At the PBEsol+D3(BJ) level, a 2D form of Bi$_{3}$SbSe$_{6}$ shows a calculated band gap E$_{g}$ of 0.75 eV.
At the HSE06@PBE level, a 2D form of ordered Sn$_{0.5}$Ge$_{0.5}$S$_{0.5}$Se$_{0.5}$ (+1% uniaxial strain along the shortest lattice vector) (remark: doubtful: the k-points may have missed a band edge, or a crossing of bands) shows a calculated band gap E$_{g}$ of 1.45 eV.
At the PBEsol level, SiGe$_{2}$N$_{4}$ (space group P2$_{1}$/m, monoclinic) shows a calculated band gap E$_{g}$ of 2.89 eV.
According to HSE06, a sheet of TiMo3S6Se2 (remark: doubtful: the step to a band edge, which was taken from another method's bands, may not hold here) has a calculated band gap E$_{g}$ of 0.37 eV.